Simulation summary

formula & space group & system & theory & remark & result \\
\hline
hexagonal Ti₃V₂Ge₃ & P6₃/mcm & (101̄1) slab & DFT (PBEsol) & - & WF 3.78 eV \\
HfN(100) (Fm3̄m)/ZrSe₂(0001) (P3̄m1) & - & - & r2SCAN+rVV10 & - & minimum distance across the interface d_min 2.74 Å; interface dipole potential step ΔV -3.00 eV \\
Pnma NiGe(101) on Im-3m Fe(111) & - & - & r2SCAN+rVV10 & - & ideal work of separation (W_sep) 4.00 J/m2; minimum distance across the interface d_min 2.34 Å; work function of NiGe minus that of Fe 0.865 eV \\
Fm-3m TiN(100) on P4/nmm BaZrN2(001), fit 2 & - & - & r2SCAN+rVV10 & this method failed a lab check: work of separation & ideal work of separation (W_sep) 0.625 J/m2 \\
orthorhombic MgNi₂P & Pnma & - & r2SCAN meta-GGA & - & G 68 GPa; Young's modulus of elasticity 178 GPa \\
F-43m NbFeSb(110) on Fm-3m ZrO2(110) & - & - & r2SCAN+rVV10 with HSE06 band edges & - & valence-band offset (NbFeSb minus ZrO₂) 3.18 eV; conduction-band offset (NbFeSb minus ZrO₂) -0.557 eV \\
PbTiO₃(100) (P4mm)/Na₂O(111) (Fm3̄m), coincidence cell 2 & - & - & r2SCAN+rVV10 & - & ideal work of separation (W_sep) 1.39 J/m2; minimum distance across the interface d_min 1.82 Å; interface dipole potential step ΔV 3.18 eV \\
GaAs/MgSe on In0.32Ga0.68As(110) & - & - & HSE06 + spin-orbit coupling & - & valence-band offset (GaAs minus MgSe) 1.89 eV; theoretical Eg(GaAs) 0.841 eV; theoretical Eg(MgSe) 3.50 eV \\
bilayer with BiClTe on top of GeS & - & - & r2SCAN+rVV10 & - & interface binding energy 15.6 meV/Å²; vdW gap width 3.43 Å; potential step due to the interface dipole -0.0642 eV \\
orthorhombic LuCoC₂ & Amm2 & - & r2SCAN+rVV10 & - & magnetic moment 0.00 μB per atom \\
PtS₂(0001) (P3̄m1) with a TaB₂(0001) (P6/mmm) overlayer & - & - & r2SCAN+rVV10 with HSE06 band edges & this method failed a lab check: a barrier's change between two metals on one substrate & n-type barrier height 0.701 eV; p-type barrier height 0.498 eV \\
Ba₂ZrS₄(001) (I4/mmm)/Si(100) (Fd3̄m) & - & - & r2SCAN+rVV10 & - & ideal work of separation (W_sep) 0.815 J/m2; minimum distance across the interface d_min 2.18 Å; interface dipole potential step ΔV -2.14 eV \\
4H-SiC channel with a Sc₀.₅Sn₀.₅O₁.₀₇N₀.₄₆ dielectric & - & - & r2SCAN with hybrid band edges & a learned potential made the glass & hole barrier height 1.06 eV \\
I-42d SiO2(101) on R-3c AlF3(10-11), fit 2 & - & - & r2SCAN+rVV10 with HSE06 band edges & - & valence-band offset (SiO₂ minus AlF₃) 2.36 eV; conduction-band offset (SiO₂ minus AlF₃) -0.558 eV \\
1L PtSe₂/NiSi₂(111) interface & - & - & r2SCAN+rVV10 with HSE06 band edges & this method failed a lab check: a barrier's change between two contacts, against spectra & n-type barrier height 0.630 eV; p-type barrier height 1.11 eV \\
P63/mmc Ti(10-11) on P-31m InSiTe3(0001) & - & - & r2SCAN+rVV10 & - & minimum distance across the interface d_min 2.57 Å; interface dipole potential step ΔV -0.791 eV \\
I4/mmm Ca4As2O(101) on R-3c Al2O3(0001) & - & - & r2SCAN+rVV10 & - & ideal work of separation (W_sep) 2.12 J/m2; minimum distance across the interface d_min 2.32 Å; interface dipole potential step ΔV -0.524 eV \\
GdSi/CdS(0001) Schottky contact & - & - & r2SCAN with HSE06 band edges & this method failed a lab check: a barrier's change between two contacts on one III–V crystal; this method failed a lab check: a barrier's change between two nitrides or other such compounds on Si or Ge; 4f levels left out & n-type barrier height -0.613 eV; p-type barrier height 2.78 eV \\
W(110) (Im3̄m)/CaSe(100) (Fm3̄m), coincidence cell 2 & - & - & r2SCAN+rVV10 & this method failed a lab check: work of separation & ideal work of separation (W_sep) 1.29 J/m2 \\
orthorhombic Ti₃ZnB₄ & Pmmm & (001) slab & r2SCAN meta-GGA & - & WF 4.20 eV \\
Cs(111) (Im3̄m)/AcH₂(111) (Fm3̄m) & - & - & r2SCAN+rVV10 & - & ideal work of separation (W_sep) 0.295 J/m2; minimum distance across the interface d_min 3.21 Å; work function of Cs minus that of AcH₂ -0.329 eV \\
Al(111) (Fm3̄m)/AgAlTe₂(110) (I4̄2d) & - & - & r2SCAN+rVV10 & - & minimum distance across the interface d_min 2.62 Å; interface dipole potential step ΔV -0.495 eV \\
FeBO₃(0001) (R3̄c)/Sr₂Si(010) (Pnma) & - & - & r2SCAN+rVV10 & - & ideal work of separation (W_sep) 2.33 J/m2; minimum distance across the interface d_min 1.73 Å; interface dipole potential step ΔV 3.53 eV \\
RuAl(100) (Pm3̄m)/GeO₂(100) (P4₂/mnm), coincidence cell 2 & - & - & r2SCAN+rVV10 & this method failed a lab check: work of separation & ideal work of separation (W_sep) 2.97 J/m2 \\